First-principles data

Task: estimate the rSCAN result for orthorhombic YSc2GaN4 (space group Cmmm) ((001)-plane biaxial strain: -1.6%).
Answer: computed band-gap energy 0.77 eV

Task: estimate the DFT (LDA) result for monoclinic ordered Hf0.5Zr0.5S2 (space group C2/m) (-4.5% uniaxial deformation along [010], cell otherwise fixed).
Answer: computed band-gap energy 0.28 eV

Q: What does DFT-HSE06 give for orthorhombic ordered Sn0.25Si0.75 (space group Cmcm) (using the GeSi3 cell parameters)?
A: The computed band-gap energy is 0.63 eV.

Q: What does WC give for BeZn3S2Se2 (space group Cmm2)?
A: The computed band-gap energy is 2.00 eV.

Task: estimate the PBE0 result for Cu2Al2SeSTe2 (space group C2).
Answer: computed band-gap energy 2.52 eV

Task: estimate the DD-RSH-CAM result for orthorhombic LiSb3O4Br2 (space group Amm2) (using the LiSb3O4Cl2 cell parameters).
Answer: computed band-gap energy 2.78 eV

Q: What does DFT-HSE06 give for cubic Cs2KAlCl6 (space group Fm-3m)?
A: The computed band-gap energy is 6.04 eV.

Task: estimate the DFT (LDA) result for rhombohedral CsBrF6 (cesium hexafluorobromate) (space group R-3m).
Answer: computed band-gap energy 3.38 eV

Q: What does DFT (LDA) give for rhombohedral CsScSe2 (space group R3m)?
A: The computed band-gap energy is 1.29 eV.

Q: What does DFT-HSE06 give for tetragonal WFe3Si2 (space group P4/mmm) (-0.75% [100] uniaxial strain)?
A: The computed band-gap energy is 0.00 eV.

Task: estimate the DFT-PBEsol result for monoclinic As2Te2Se (space group P2_1/m).
Answer: computed band-gap energy 0.00 eV
In the lab, As2Te2Se (amorphous) shows an optical gap of 0.83 eV (298 K, photon energy where absorption coefficient is about 8 cm-1, optical transmission).

Q: What does DD-RSH-CAM give for monoclinic Na2HgSiS3Te (space group Cm) (using the Ag2HgSiS3Te cell parameters)?
A: The computed band-gap energy is 2.29 eV.